At the r2SCAN level, Fe4Co8GaGe3 (R-3m) shows a net magnetization of 1.44 Bohr magnetons per atom. According to r2SCAN shifted to the HSE06 gap, triclinic Ca3Na2Si6O16 (P-1) has a zero-frequency electronic refractive index of 1.57, an optical dielectric constant of 2.46, a real part of the complex refractive index at 589 nm of 1.58, a long-wavelength birefringence of 0.009, a birefringence Δn at 589 nm of 0.009 and an Abbe number Vd of 70. In experiments on it, the refractive index is 1.564 (devitrite, at 589 nm, least principal value). At the r2SCAN level, monoclinic ScMn2Tl3Se6 (C2/m) shows a net magnetization of 0.68 Bohr magnetons per atom. At the r2SCAN level, NbCuZn11 (C2/m) shows an average interband dielectric loss factor ε″ over the 800–2500 nm band of 38. At the r2SCAN level, filled skutterudite Fe4TbP12 shows an elastic tensor component C11 of 347 GPa, an elastic tensor component C12 of 76.8 GPa and an elastic tensor component C44 of 123 GPa. At the r2SCAN level, monoclinic NbTi4N (C2/c) shows an average QTAIM atomic volume of Ti of 13.5 Å^3, an average QTAIM atomic volume of Nb of 26.3 Å^3 and an average QTAIM atomic volume of N of 11.2 Å^3. At the HSE06 level, monoclinic SnBa2S4 (P21/c) shows a calculated smallest valence-to-conduction band separation at the same k-point of 3.03 eV, a calculated electronic band gap Eg with SOC included of 3.01 eV and a calculated minimum direct band gap with spin-orbit coupling of 3.01 eV. According to r2SCAN, tetragonal MnZn2MgS4 (I-42m) has an in-plane electron effective mass m*ab of 0.36 m_e and a me* along c of 0.39 m_e. At the r2SCAN level, rhombohedral Pt3Mg2Sb (R-3m) shows a lightness in the CIE L*a*b* color space of 84, a CIELAB red-green coordinate a* of 0.00, a CIE b* of 11 and a C* of 11. At the r2SCAN level, monoclinic Pd6MnSb2 (C2/m) shows an atomic volume of 16.3 Å3/atom. According to r2SCAN, monoclinic PuK3Rb2O6 (C2/m) has a saturation magnetic polarisation Js of 0.051 T. According to r2SCAN, orthorhombic SnSrO3 (Cmcm) has an elastic tensor component C11 of 330 GPa, an elastic tensor component C12 of 62.8 GPa, an elastic tensor component C13 of 52.2 GPa, an elastic tensor component C22 of 209 GPa, an elastic tensor component C23 of 118 GPa and an elastic tensor component C33 of 294 GPa.